First-principles data

When TaSe2 [R-3m] (+1% biaxial strain in the (0001) plane) is calculated with r2SCAN+D3(BJ), the theoretical energy band gap is 0.00 eV. When unstrained TaSe2 (2H, P63/mmc) is measured, the band gap is 0 eV (a metal, no gap).

We ran SevenNet-0 (machine-learned potential) on tetragonal Al2 Ir1 Mo5 [P-4m2] (remark: without LO-TO splitting) and found that its highest Γ-point phonon frequency is 302 1/cm.

When rhombohedral Mg1 Pb1 Se1 Te1 [R3m] is calculated with MVS, the hole eff. mass (directional harmonic avg.) is 0.327 m_0.

We ran r2SCAN on monoclinic S1 Se3 Te1 Zn5 [Cm] ((001) biaxial strain, ε<sub>∥</sub> = +2%, ε<sub>⊥</sub> = 0) and found that its E<sub>strain</sub> is 7.886 meV per atom and its mean biaxial stress (tension positive) is 2.614 GPa.

When tetragonal Se5 Sn1 Zn4 [I4/mmm] is calculated with HSE06, the near-Fermi-level density of states (DOS, window half-width ≈ 0.2 eV) is 0.168 states/eV per atom.

We ran optPBE-vdW on tetragonal Si1 Sn1 Ti2 [I-4m2] (constrained to the Ti<sub>2</sub>AlSn lattice) and found that its theoretical energy band gap is 0.00 eV.

We ran PBEsol on trigonal Ac1 Hg1 I1 O6 [P312] (+1.5% (0001) biaxial strain) and found that its volume is 15.7 Å^3/atom.

When rhombohedral Gd1 H6 Rh1 [R-3m] is calculated with SevenNet-0 (machine-learned potential), the bulk modulus is 64 GPa.

When cubic Co1 Ru1 Ta1 Zn1 [F-43m] is calculated with HISS, the shear modulus (VRH average) is 143.8 GPa, the Hill-averaged Young's modulus is 362.8 GPa, the elastic stiffness c11 is 407.2 GPa, the elastic stiffness c12 is 176.9 GPa, the elastic stiffness c44 is 166.8 GPa and the Poisson's ratio (Voigt–Reuss–Hill average) is 0.262.

When Ag2CuAl [P2/m] is calculated with HISS, the theoretical energy band gap is 0.00 eV.

When Hf4Ga2CN [P-3m1] (on the lattice of Ti4Ga2CN) is calculated with r2SCAN, the near-Fermi-level density of states (DOS, window half-width ≈ 0.2 eV) is 0.300 states/eV per atom.

When tetragonal Ba1 F1 P1 Sr1 [P4/nmm] is calculated with PBEsol, the elastic stiffness c44 is -1.49 GPa.

When trigonal Al2 Ga1 P3 [P3m1] (under an applied pressure of 1 GPa) is calculated with LDA, the theoretical minimum direct band gap is 2.159 eV.

We ran HSE06 on rhombohedral Br2 Fr1 K1 [R-3m] (constrained to the FrKI<sub>2</sub> lattice) and found that its theoretical energy band gap is 4.73 eV.

We ran PET-OMat-S (machine-learned potential) on monoclinic Cu5 In1 [C2/m] ((001) biaxial strain, ε<sub>∥</sub> = +3%, ε<sub>⊥</sub> = 0) and found that its lowest zone-center optical phonon frequency (negative if imaginary) is 65.75 1/cm.

When rhombohedral C7 Si4 Ti3 [R3m] is calculated with r2SCAN, the a is 3.165 Å, the unit-cell edge length c is 55.63 Å, the theoretical density is 3.510 g/cc, the average nearest-neighbor distance is 1.927 Å, the shortest center-to-vertex distance in the Ti coordination polyhedron is 1.978 Å and the largest Ti–ligand distance in the first coordination shell is 2.085 Å.